(001)-oriented scheelite-type LiBiF4 surface, 11.2 Å film; HSE06; average nearest-neighbor distance: 1.971 Å; slab thickness between the outermost nuclei: 10.09 Å; shortest interatomic contact: 1.853 Å
(100)-oriented Ag1 Ca1 Pd1 Si2 surface (space group I-4m2, No. 119), 6.3 Å film; r2SCAN; average nearest-neighbor distance: 2.540 Å; slab thickness between the outermost nuclei: 4.844 Å; shortest interatomic contact: 2.333 Å
CdHgS2 (space group Pna21), (100) surface, 7.2 Å film; HSE06; average nearest-neighbor distance: 2.464 Å; slab thickness between the outermost nuclei: 5.299 Å; shortest interatomic contact: 2.422 Å
(100)-oriented Al2 As3 Ga1 surface (space group Pmn2_1, No. 31), 4.0 Å film; HSE06; average nearest-neighbor distance: 2.390 Å; slab thickness between the outermost nuclei: 2.470 Å; shortest interatomic contact: 2.388 Å
(101)-oriented Co1 Ge2 surface (space group I4/mcm, No. 140), 7.5 Å film; r2SCAN; average nearest-neighbor distance: 2.387 Å; slab thickness between the outermost nuclei: 6.160 Å; shortest interatomic contact: 2.360 Å
(100)-oriented Ge1 Mn5 surface (space group Cmmm, No. 65), 5.6 Å film; PBEsol (remark: doubtful); average nearest-neighbor distance: 2.406 Å; slab thickness between the outermost nuclei: 4.218 Å; shortest interatomic contact: 2.363 Å
Ba2MgAu6Si (space group R-3m), (11-20) surface, 6.7 Å film; r2SCAN; average nearest-neighbor distance: 2.640 Å; slab thickness between the outermost nuclei: 6.520 Å; shortest interatomic contact: 2.443 Å
(11-20)-oriented Cd1 Cl6 K1 Sb1 surface (space group P312, No. 149), 10.3 Å film; r2SCAN; average nearest-neighbor distance: 2.557 Å; slab thickness between the outermost nuclei: 10.41 Å; shortest interatomic contact: 2.396 Å
TaWMo2 (space group P4/mmm), (110) surface, 6.7 Å film; r2SCAN; average nearest-neighbor distance: 2.690 Å; slab thickness between the outermost nuclei: 4.480 Å; shortest interatomic contact: 2.641 Å
Sc2CF2 (space group R-3m), sheet, 2 layers; HSE06+D3; average nearest-neighbor distance: 2.212 Å; thickness excluding van der Waals radii: 12.01 Å; average interlayer spacing: 7.224 Å
Sc4Ir2Pt (space group R-3m), (10-11) surface, 11.5 Å film; r2SCAN; average nearest-neighbor distance: 2.663 Å; slab thickness between the outermost nuclei: 10.54 Å; shortest interatomic contact: 2.559 Å
ZrAuGa, (11-20) film, about 9 Å thick, with Cu for the outermost Au; PBEsol; average nearest-neighbor distance: 2.560 Å; thickness excluding van der Waals radii: 6.675 Å; nearest-neighbour distance from a substitution site to the rest of the slab: 2.386 Å
(110)-oriented Ca2 Hf3 O8 surface (space group C2/m, No. 12), 5.5 Å film; r2SCAN; average nearest-neighbor distance: 2.008 Å; slab thickness between the outermost nuclei: 4.362 Å; shortest interatomic contact: 1.861 Å
(100)-oriented Mo3 Nb2 surface (space group C2/m, No. 12), 6.5 Å film; r2SCAN; average nearest-neighbor distance: 2.623 Å; slab thickness between the outermost nuclei: 4.910 Å; shortest interatomic contact: 2.600 Å
(111)-oriented In2 O1 Ti6 surface (space group Fm-3m, No. 225), 14.3 Å film; r2SCAN; average nearest-neighbor distance: 2.304 Å; slab thickness between the outermost nuclei: 12.67 Å; shortest interatomic contact: 2.081 Å
(100)-oriented Ag1 Mo1 Zr6 surface (space group C2/m, No. 12), 4.7 Å film; r2SCAN; average nearest-neighbor distance: 2.803 Å; slab thickness between the outermost nuclei: 3.072 Å; shortest interatomic contact: 2.648 Å
Ge3 Te4, (001) film, about 12 Å thick, with Se for the outermost Te; PBEsol; average nearest-neighbor distance: 2.737 Å; thickness excluding van der Waals radii: 9.524 Å; nearest-neighbour distance from a substitution site to the rest of the slab: 2.621 Å
Al3 Ga2 Zr1, (001) film, about 12 Å thick (on the ordered crystal's own axes), with Zn for the outermost Al; PBEsol; average nearest-neighbor distance: 2.635 Å; thickness excluding van der Waals radii: 10.24 Å; nearest-neighbour distance from a substitution site to the rest of the slab: 2.492 Å
(11-20)-oriented Mo1 N2 Ta1 surface (space group P-3m1, No. 164), 4.3 Å film; r2SCAN; average nearest-neighbor distance: 2.111 Å; slab thickness between the outermost nuclei: 2.733 Å; shortest interatomic contact: 2.097 Å
(100)-oriented Ag2 Ga1 Zn8 surface (space group C2/m, No. 12), 6.7 Å film; r2SCAN; average nearest-neighbor distance: 2.550 Å; slab thickness between the outermost nuclei: 4.798 Å; shortest interatomic contact: 2.499 Å
(11-20)-oriented Ba1 Co1 F6 surface (space group R-3m, No. 166), 7.3 Å film; r2SCAN; average nearest-neighbor distance: 1.953 Å; slab thickness between the outermost nuclei: 6.358 Å; shortest interatomic contact: 1.802 Å
(11-20)-oriented α-NaCoO2 surface, 4.3 Å film; r2SCAN (remark: doubtful: the run may have ended in a false, metastable or unconverged electronic or spin state); average nearest-neighbor distance: 1.951 Å; slab thickness between the outermost nuclei: 3.503 Å; shortest interatomic contact: 1.774 Å
Nb3Ge2 (space group P4/mbm), (100) surface, 3.4 Å film; r2SCAN; average nearest-neighbor distance: 2.706 Å; slab thickness between the outermost nuclei: 2.275 Å; shortest interatomic contact: 2.678 Å
(11-20)-oriented As2 Cd1 Na4 surface (space group R-3m, No. 166), 12.8 Å film; HSE06; average nearest-neighbor distance: 2.735 Å; slab thickness between the outermost nuclei: 10.43 Å; shortest interatomic contact: 2.487 Å
Cu4 Mn1 Pd4, (110) film, about 11 Å thick (on the ordered crystal's own axes), with Au for the outermost Cu; PBEsol; average nearest-neighbor distance: 2.584 Å; thickness excluding van der Waals radii: 9.475 Å; nearest-neighbour distance from a substitution site to the rest of the slab: 2.670 Å
(11-20)-oriented B3 Ir1 surface (space group P-6m2, No. 187), 4.4 Å film; r2SCAN; average nearest-neighbor distance: 1.771 Å; slab thickness between the outermost nuclei: 2.837 Å; shortest interatomic contact: 1.603 Å
(001)-oriented Au5 In2 surface (space group C2/c, No. 15), 11.3 Å film; PBEsol; average nearest-neighbor distance: 2.781 Å; slab thickness between the outermost nuclei: 10.05 Å; shortest interatomic contact: 2.732 Å
TiRh5Zn2 (space group I4/mmm), (100) surface, 3.9 Å film; r2SCAN; average nearest-neighbor distance: 2.495 Å; slab thickness between the outermost nuclei: 2.376 Å; shortest interatomic contact: 2.453 Å
(0001)-oriented Au2 Sb1 surface (space group P6_3/mmc, No. 194), 12.8 Å film; r2SCAN; average nearest-neighbor distance: 2.753 Å; slab thickness between the outermost nuclei: 11.77 Å; shortest interatomic contact: 2.728 Å
NbVMn2, (110) film, about 10 Å thick, with Fe for the outermost Mn; PBEsol; average nearest-neighbor distance: 2.451 Å; thickness excluding van der Waals radii: 8.543 Å; nearest-neighbour distance from a substitution site to the rest of the slab: 2.351 Å
Mg3Y3Pt2Al (space group P-62m), (10-10) surface, 19.3 Å film; r2SCAN; average nearest-neighbor distance: 2.818 Å; slab thickness between the outermost nuclei: 18.07 Å; shortest interatomic contact: 2.659 Å
(10-10)-oriented Ni1 Ru5 surface (space group R32, No. 155), 6.6 Å film; r2SCAN; average nearest-neighbor distance: 2.515 Å; slab thickness between the outermost nuclei: 5.156 Å; shortest interatomic contact: 2.461 Å